Computed values

La4Ti3O12 (space group R-3), neutral H interstitial, 38-atom cell, from the pure elements
functional: r²SCAN
remark: doubtful: it includes the strain energy of another functional's geometry
defect formation enthalpy ΔHf: 1.1 eV

2H-AlP, neutral point defect V_{Al}, 36-site supercell, μ_Al at the Al-rich limit
functional: rev-vdW-DF2
remark: doubtful: it includes the strain energy of another functional's geometry
defect formation enthalpy ΔHf: 5.0 eV

Ru5CuAl6 (space group Cmmm), neutral Ru vacancy (site 1 of 3), 24-atom cell, from the pure elements
functional: SevenNet-l3i5 (machine-learned potential)
defect formation enthalpy ΔHf: 1.0 eV

rock-salt CaSe (space group Fm-3m), neutral Li interstitial, 32-atom cell, Se-rich
functional: PBE
remark: doubtful: it includes the strain energy of another functional's geometry
defect formation enthalpy ΔHf: 1.4 eV